DFT results

Q: What does r²SCAN give for Ni3 Sb4 Sm3 (No. 220)?
A: The ΔHf is -0.89 eV/atom.

Task: estimate the r²SCAN result for Co3 K1 O6 (No. 25).
Answer: bulk modulus B0 62 GPa

Q: What does HSE give for Ag1 Hg1 O4 V1 (No. 15)?
A: The calculated minimum direct band gap is 2.90 eV and the calculated band gap with SOC is 2.88 eV.

Task: estimate the r2SCAN+rVV10 result for the (001) Cd2 Cu1 Ga1 Te4 surface (No. 121).
Answer: surface energy σ 0.54 J m-2

Q: What does r²SCAN give for Ba1 Bi4 Cs1 O18 Rb5 Zr4 (No. 10)?
A: The ρ_calc is 5.67 g cm⁻³, the E_hull (compound itself excluded from the hull) is 44 meV atom⁻¹ and the cohesive energy of the solid is 5.09 eV/atom.

Q: What does GLLB-SC give for H6 N4 O13 (No. 2)?
A: The calculated ΔEg (smallest vertical gap minus band gap, GLLB-SC) is 0.05 eV.

Q: What does r2SCAN+rVV10 give for C3 Cl2 K1 Sc2 Zr2 (No. 166)?
A: The ΔHf is -1.40 eV/atom.

Task: estimate the r²SCAN result for B2 Co1 Ni1 V1 W1 (No. 31).
Answer: ρ_calc 10.61 g cm⁻³, E_hull (compound itself excluded from the hull) 22 meV atom⁻¹, cohesive energy of the solid 6.21 eV/atom and electronic DOS g(EF) 0.29 per eV per atom

Task: estimate the r²SCAN result for the (20-1) Pd2 Si1 Zn1 surface (No. 4).
Answer: surface energy σ 1.32 J m-2

Q: What does r²SCAN give for the (213) Cd2 Nb2 O7 surface (No. 109) (remark: may be polar)?
A: The surface energy σ is 1.23 J m-2.

Task: estimate the HSE result for RaGeSi5N8 (Pmn21).
Answer: calculated energy band gap 3.80 eV

Task: estimate the r²SCAN result for Pa1 Se1 Si1 (No. 129).
Answer: ρ_calc 8.65 g cm⁻³ and electronic DOS g(EF) 0.83 per eV per atom

Q: What does r2SCAN+rVV10 give for ordered InSb0.5As0.5 (No. 19)?
A: The modulus of rigidity (G) is 18 GPa and the Young's modulus E is 48 GPa.

Q: What does r²SCAN give for N4 Na1 Sc1 Zr2 (No. 166)?
A: The cell volume per atom is 12.5 Å³/atom.

Q: What does HSE give for Cd1 Mg2 O3 (No. 12)?
A: The calculated minimum direct band gap is 4.13 eV and the calculated band gap with SOC is 3.64 eV.

Task: estimate the r2SCAN+rVV10 result for Al2 Cd1 P4 Si1 (No. 82).
Answer: ρ_calc 3.20 g cm⁻³, E_hull (compound itself excluded from the hull) 34 meV atom⁻¹ and cohesive energy of the solid 3.96 eV/atom

Task: estimate the r2SCAN+rVV10 result for Cu3 Ga1 (No. 194).
Answer: modulus of rigidity (G) 54 GPa and Young's modulus E 146 GPa

Task: estimate the r²SCAN result for a neutral missing Ni atom (VNi) in Hf1 Ni2 Pt1 (No. 63) (Ni-rich).
Answer: E_f 1.45 eV

Q: What does r²SCAN give for Ga5 Hg4 K1 S6 Se6 (No. 1)?
A: The ΔHf is -0.65 eV/atom.

Q: What does r2SCAN+rVV10 give for Sb3 Sc4 Te1 (No. 65)?
A: The ΔHf is -1.21 eV/atom.

Q: What does r²SCAN give for In2GaAs3 (P3m1)?
A: The magnetic moment per atom is 0.00 μB per atom.

Task: estimate the r²SCAN result for Ca1 Os6 Re2 Ru45 Ta2 (No. 187).
Answer: modulus of rigidity (G) 173 GPa and Young's modulus E 441 GPa

Task: estimate the r²SCAN result for Cu3 O7 Sr2 Y1 (No. 47).
Answer: highest magnetic moment on any atom 0.38 μB, magnetization 0.00 T, spin polarization ratio at the Fermi energy (absolute value) 0.00 % and energy advantage of parallel spin alignment over the best alternative arrangement -19 meV per magnetic atom

Q: What does the study of adsorption in HSE06+D4 (starting from r2SCAN's structures) give for the (11-20) surface of NdAlO3 (R-3c)?
A: The HSE06-D4 adsorption energy of OH is 1.17 eV.